DFT results

Task: estimate the the relaxation of a second structure type (r2SCAN) result for wurtzite GaAs [P63mc].
Answer: ΔEg (DFT, original phase → rock salt) -0.97 eV and volume difference of the rock-salt polymorph relative to the original structure -16.9 %

Q: What does the relaxation of a second structure type (r2SCAN+rVV10) give for wurtzite LiCl?
A: The ΔEg (DFT, original phase → rock salt) is 0.69 eV and the volume difference of the rock-salt polymorph relative to the original structure is -18.3 %.

Q: What does the relaxation of a second structure type (r2SCAN+rVV10) give for wurtzite LaN?
A: The ΔEg (DFT, original phase → rock salt) is -1.28 eV and the volume difference of the rock-salt polymorph relative to the original structure is -14.5 %.

Task: estimate the the relaxation of a second structure type (r2SCAN+rVV10) result for wurtzite CdTe [P63mc].
Answer: ΔEg (DFT, original phase → rock salt) -1.23 eV and volume difference of the rock-salt polymorph relative to the original structure -20.4 %